First-principles data

When P-6m2 WN(10-10) on I-4 ZnAl2Te4(100) is calculated with r²SCAN+rVV10 (remark: this method failed a lab check: work of separation), the W_sep is 0.67 J m-2.